{"formula": "BaAg₂GeTe₃S", "sg": "P1, no. 1", "case": "conduction-band electrons", "xc": "r2SCAN+SOC", "remark": "The undoped crystal's own electrons and holes change the coefficient by 10 μV/K or more up to 10¹⁹ per cm³ at 600 K and up to 10¹⁹ at 900 K, and the second set's often at heavier doping and lower temperature too. Those values hang on the gap, and on giving electrons and holes the same relaxation time. r2SCAN usually makes a gap too narrow. HSE06 gives these bands a gap of 0.65 eV", "highest power factor over relaxation time (with a coefficient of at least 100 microvolt per K, 300 K) [×10¹⁰ W/(m K² s)]": 2.8, "highest power factor over relaxation time (with a coefficient of at least 100 microvolt per K, 600 K) [×10¹⁰ W/(m K² s)]": 7.6, "highest power factor over relaxation time (with a coefficient of at least 100 microvolt per K, 900 K) [×10¹⁰ W/(m K² s)]": 18}
{"formula": "Na₂ZnSi₂O₆", "sg": "Fdd2, no. 43", "case": "holes in the valence band", "xc": "HSE06+SOC", "remark": "The holes are so heavy that they may hop rather than move in bands, which the calculation assumes", "highest power factor over relaxation time (300 K) [×10¹⁰ W/(m K² s)]": 9.1, "highest power factor over relaxation time (600 K) [×10¹⁰ W/(m K² s)]": 9.6, "highest power factor over relaxation time (900 K) [×10¹⁰ W/(m K² s)]": 9.0}
{"formula": "Na4SiO4", "sg": "P-1", "case": "electrons", "xc": "HSE06+SOC", "highest power factor over relaxation time (300 K) [×10¹⁰ W/(m K² s)]": 2.9, "highest power factor over relaxation time (600 K) [×10¹⁰ W/(m K² s)]": 8.0, "highest power factor over relaxation time (900 K) [×10¹⁰ W/(m K² s)]": 14}
{"formula": "ordered Ge₀.₃₁₂₅Si₀.₆₈₇₅", "sg": "P1, no. 1", "case": "holes in the valence band", "xc": "HSE06+SOC", "highest power factor over relaxation time (with a coefficient of at least 100 microvolt per K, 300 K) [×10¹⁰ W/(m K² s)]": 12}
{"formula": "Ba₈PtSi₂O₁₄", "sg": "C2/m, no. 12", "case": "holes in the valence band", "xc": "r2SCAN+SOC", "remark": "The holes are so heavy that they may hop rather than move in bands, which the calculation assumes", "highest power factor over relaxation time (300 K) [×10¹⁰ W/(m K² s)]": 0.53, "highest power factor over relaxation time (600 K) [×10¹⁰ W/(m K² s)]": 0.28, "highest power factor over relaxation time (900 K) [×10¹⁰ W/(m K² s)]": 0.23}
{"formula": "gallium bismuth arsenide Ga₈BiAs₇", "sg": "F-43m, no. 216", "case": "holes in the valence band", "xc": "r2SCAN+SOC", "remark": "The undoped crystal's own electrons and holes change the coefficient by 10 μV/K or more up to 10¹⁹ per cm³ at 300 K, up to 10¹⁹ at 600 K and up to 10²⁰ at 900 K, and the second set's often at heavier doping and lower temperature too. Those values, of which some even have their sign reversed, hang on the gap, and on giving electrons and holes the same relaxation time. r2SCAN can close a real gap", "highest power factor over relaxation time (300 K) [×10¹⁰ W/(m K² s)]": 4.0, "highest power factor over relaxation time (600 K) [×10¹⁰ W/(m K² s)]": 13, "highest power factor over relaxation time (900 K) [×10¹⁰ W/(m K² s)]": 25}
{"formula": "Ga₂P₃O₉F₃", "sg": "P6₃/m, no. 176", "case": "conduction-band electrons", "xc": "HSE06+SOC", "highest power factor over relaxation time (300 K) [×10¹⁰ W/(m K² s)]": 3.1, "highest power factor over relaxation time (600 K) [×10¹⁰ W/(m K² s)]": 8.4, "highest power factor over relaxation time (900 K) [×10¹⁰ W/(m K² s)]": 15}
{"formula": "ordered Mg₀.₅Cd₀.₅Se", "sg": "Cm, no. 8", "case": "holes in the valence band", "xc": "r2SCAN+SOC", "highest power factor over relaxation time (300 K) [×10¹⁰ W/(m K² s)]": 7.1, "highest power factor over relaxation time (600 K) [×10¹⁰ W/(m K² s)]": 19, "highest power factor over relaxation time (900 K) [×10¹⁰ W/(m K² s)]": 33}
{"formula": "bismuth tantalum fluoride BiTaF₈", "sg": "P2₁/m, no. 11", "case": "conduction-band electrons", "xc": "HSE06+SOC", "highest power factor over relaxation time (300 K) [×10¹⁰ W/(m K² s)]": 8.1, "highest power factor over relaxation time (600 K) [×10¹⁰ W/(m K² s)]": 12, "highest power factor over relaxation time (900 K) [×10¹⁰ W/(m K² s)]": 13}
{"formula": "Ag₂BeGeS₄", "sg": "I-4, no. 82", "case": "conduction-band electrons", "xc": "r2SCAN+SOC", "highest power factor over relaxation time (300 K) [×10¹⁰ W/(m K² s)]": 5.6, "highest power factor over relaxation time (600 K) [×10¹⁰ W/(m K² s)]": 16, "highest power factor over relaxation time (900 K) [×10¹⁰ W/(m K² s)]": 26}
{"formula": "HgGaSbTe", "sg": "R3m", "case": "holes", "xc": "r2SCAN+SOC", "remark": "The undoped crystal's own electrons and holes change the coefficient by 10 μV/K or more up to 10¹⁸ per cm³ at 300 K, up to 10¹⁹ at 600 K and up to 10²⁰ at 900 K, and the second set's often at heavier doping and lower temperature too. Those values, of which some even have their sign reversed, hang on the gap, and on giving electrons and holes the same relaxation time. r2SCAN can close a real gap. HSE06 gives these bands a gap of 0.01 eV", "highest power factor over relaxation time (300 K) [×10¹⁰ W/(m K² s)]": 3.3, "highest power factor over relaxation time (600 K) [×10¹⁰ W/(m K² s)]": 12, "highest power factor over relaxation time (900 K) [×10¹⁰ W/(m K² s)]": 23}
{"formula": "BaAg₂SnSe₂S₂", "sg": "C2, no. 5", "case": "conduction-band electrons", "xc": "HSE06+SOC", "highest power factor over relaxation time (300 K) [×10¹⁰ W/(m K² s)]": 2.3, "highest power factor over relaxation time (600 K) [×10¹⁰ W/(m K² s)]": 7.8, "highest power factor over relaxation time (900 K) [×10¹⁰ W/(m K² s)]": 11}
{"formula": "molybdenum disulfide (MoS₂)", "sg": "P6₃/mmc, no. 194", "case": "conduction-band electrons", "xc": "HSE06+SOC", "highest power factor over relaxation time (300 K) [×10¹⁰ W/(m K² s)]": 16, "highest power factor over relaxation time (600 K) [×10¹⁰ W/(m K² s)]": 44, "highest power factor over relaxation time (900 K) [×10¹⁰ W/(m K² s)]": 72}
{"formula": "terbium iridium silicide TbIrSi₃", "sg": "I4mm, no. 107", "case": "holes in the valence band", "xc": "r2SCAN+SOC", "remark": "The undoped crystal's own electrons and holes change the coefficient by 10 μV/K or more up to 10²¹ per cm³ at 300 K, up to 10²¹ at 600 K and up to 10²¹ at 900 K, and the second set's often at heavier doping and lower temperature too. Those values hang on the overlap, and on giving electrons and holes the same relaxation time. In the DFT code and without spin-orbit coupling, HSE06 gives these bands no gap", "highest power factor over relaxation time (300 K) [×10¹⁰ W/(m K² s)]": 0.33, "highest power factor over relaxation time (600 K) [×10¹⁰ W/(m K² s)]": 0.81, "highest power factor over relaxation time (900 K) [×10¹⁰ W/(m K² s)]": 1.2}
{"formula": "AgCuAl2S4", "sg": "I-42m", "case": "holes", "xc": "r2SCAN+SOC", "highest power factor over relaxation time (300 K) [×10¹⁰ W/(m K² s)]": 13, "highest power factor over relaxation time (600 K) [×10¹⁰ W/(m K² s)]": 31, "highest power factor over relaxation time (900 K) [×10¹⁰ W/(m K² s)]": 38}
{"formula": "Ba2SiS4", "sg": "Pnma", "case": "holes", "xc": "HSE06+SOC", "highest power factor over relaxation time (300 K) [×10¹⁰ W/(m K² s)]": 23, "highest power factor over relaxation time (600 K) [×10¹⁰ W/(m K² s)]": 38, "highest power factor over relaxation time (900 K) [×10¹⁰ W/(m K² s)]": 44}